Calculated properties

Formula & Case & Theory & Remark & Result \\
\hline
C diffusion along the coherent interface of Cu(111) with two sheets of h-BN & matched at 1:1 surface cells, rotated by 0°, BN strained by 0.7% and 0.7% & r²SCAN+rVV10 & the same calculation in r2SCAN missed its lab check; an idealized interface & Q ∥ [1̄01] (incl. any defect formation) 0.31 eV; Q ∥ [12̄1] (incl. any defect formation) 0.31 eV; activation energy in the easiest direction minus the bulk value -0.88 eV; activation energy of the triple product sδD_gb minus that of bulk diffusion (easiest direction) -1.14 eV \\
O diffusion along the Σ5 (310)[001] symmetric tilt grain boundary in fcc Au & - & r2SCAN & this method missed its lab check & Q ∥ [001] (incl. any defect formation) 0.32 eV; Q ∥ [13̄0] (incl. any defect formation) 0.58 eV; activation energy in the easiest direction minus the bulk value -0.25 eV; activation energy of the triple product sδD_gb minus that of bulk diffusion (easiest direction) -0.83 eV \\
B diffusion in bulk hcp Ru & - & r2SCAN & this method missed its lab check & diffusion activation energy Q, including any defect formation 1.75 eV \\
phosphorus diffusion along the coincidence-site-lattice interface between rhodium (111) and nitrogen-terminated TiN(111) & 16:13 lattice match, 13.9° rotation, strains of -0.4% and -0.4% in TiN & RPBE & the same calculation in r2SCAN missed its lab check; an idealized interface & Q ∥ [1̄01] (incl. any defect formation) 1.19 eV; Q ∥ [12̄1] (incl. any defect formation) 1.19 eV; activation energy in the easiest direction minus the bulk value -0.71 eV; activation energy of the triple product sδD_gb minus that of bulk diffusion (easiest direction) -1.83 eV \\